Calculated properties

TiNb2CN2 (P-3m1) / WC / volume: 10.4 Å³ per atom